First-principles data

CsKFe2S4 in C2 (element: Fe) was studied in PBEsol+U+V, where its average U value from linear response theory equals 5.28 eV, its average metal–ligand intersite Hubbard V from linear response equals 0.46 eV and its d character of the VBM (PBEsol+U+V) equals 8 %. ScReF7 in I4mm, #107 was studied in r2SCAN+rVV10, where its maximum on-site magnetic moment equals 1.29 μB, its magnetization equals 0.00 T and its ferromagnetic stabilization energy relative to the lowest competing magnetic order equals -133 meV per magnetic atom.